Calculated properties

CaY2O4 (Pnma), at 300 K
functional: r2SCAN meta-GGA
cubic-to-harmonic force ratio in percent at classical thermal displacements: 14
Γ_4ph as a percentage of Γ_total for heat-carrying phonons: 13
wave-like tunneling share of κ_L in percent: 21

Cr4FeMgO8 (Cm), at 600 K
functional: r²SCAN+U
cubic-to-harmonic force ratio in percent at classical thermal displacements: 21
Γ_4ph as a percentage of Γ_total for heat-carrying phonons: 15
wave-like tunneling share of κ_L in percent: 5

Cs3S4Ta (Pnma), at 300 K
functional: r²SCAN+rVV10
cubic-to-harmonic force ratio in percent at classical thermal displacements: 20
Γ_4ph as a percentage of Γ_total for heat-carrying phonons: 26
wave-like tunneling share of κ_L in percent: 50

AlBaN7O2Si5 (P1), at 300 K
functional: r2SCAN meta-GGA
cubic-to-harmonic force ratio in percent at classical thermal displacements: 12
Γ_4ph as a percentage of Γ_total for heat-carrying phonons: 12
wave-like tunneling share of κ_L in percent: 4

NiSSe (P213), at 600 K
functional: r2SCAN meta-GGA
cubic-to-harmonic force ratio in percent at classical thermal displacements: 23
Γ_4ph as a percentage of Γ_total for heat-carrying phonons: 8
wave-like tunneling share of κ_L in percent: 6

FeNbO8Sr4 (Cmmm), at 300 K
functional: r²SCAN+U
cubic-to-harmonic force ratio in percent at classical thermal displacements: 14
Γ_4ph as a percentage of Γ_total for heat-carrying phonons: 25
wave-like tunneling share of κ_L in percent: 27

CK2Mn3O11V2 (P63/m), at 600 K
functional: r²SCAN+U
cubic-to-harmonic force ratio in percent at classical thermal displacements: 22
Γ_4ph as a percentage of Γ_total for heat-carrying phonons: 22
wave-like tunneling share of κ_L in percent: 42

RhSiTe3 (R-3), at 300 K
functional: r²SCAN+rVV10
cubic-to-harmonic force ratio in percent at classical thermal displacements: 16
Γ_4ph as a percentage of Γ_total for heat-carrying phonons: 4
wave-like tunneling share of κ_L in percent: 0.00

InBi (P4/nmm), at 300 K
functional: r²SCAN+rVV10
cubic-to-harmonic force ratio in percent at classical thermal displacements: 28
Γ_4ph as a percentage of Γ_total for heat-carrying phonons: 16
wave-like tunneling share of κ_L in percent: 3

AlMnNiTi (F-43m), at 300 K
functional: r2SCAN meta-GGA
cubic-to-harmonic force ratio in percent at classical thermal displacements: 10
Γ_4ph as a percentage of Γ_total for heat-carrying phonons: 5
wave-like tunneling share of κ_L in percent: 0.00

BaCrLaO4 (I4mm), at 300 K
functional: r²SCAN+U
cubic-to-harmonic force ratio in percent at classical thermal displacements: 13
Γ_4ph as a percentage of Γ_total for heat-carrying phonons: 16
wave-like tunneling share of κ_L in percent: 8

AuF4 (Fdd2), at 300 K
functional: r2SCAN meta-GGA
cubic-to-harmonic force ratio in percent at classical thermal displacements: 19
Γ_4ph as a percentage of Γ_total for heat-carrying phonons: 23
wave-like tunneling share of κ_L in percent: 17

ordered CaTe0.8Se0.2 (Immm), at 300 K
functional: r²SCAN+rVV10
cubic-to-harmonic force ratio in percent at classical thermal displacements: 20
Γ_4ph as a percentage of Γ_total for heat-carrying phonons: 10
wave-like tunneling share of κ_L in percent: 3

CuZnCr4S8 (F-43m), at 600 K
functional: r2SCAN meta-GGA
cubic-to-harmonic force ratio in percent at classical thermal displacements: 25
Γ_4ph as a percentage of Γ_total for heat-carrying phonons: 10
wave-like tunneling share of κ_L in percent: 4

HgB4O7 (mercury tetraborate) (Pmn21), at 600 K
functional: r2SCAN meta-GGA
cubic-to-harmonic force ratio in percent at classical thermal displacements: 14
Γ_4ph as a percentage of Γ_total for heat-carrying phonons: 13
wave-like tunneling share of κ_L in percent: 22

O8PVY2 (I-4m2), at 300 K
functional: r2SCAN meta-GGA
cubic-to-harmonic force ratio in percent at classical thermal displacements: 13
Γ_4ph as a percentage of Γ_total for heat-carrying phonons: 6
wave-like tunneling share of κ_L in percent: 4